Task: estimate the MACE-MPA-0+D3(BJ) (machine-learned potential) result for SnTiS₄ (P3m1) (remark: without LO-TO splitting).
Answer: top zone-centre optical mode 358 1/cm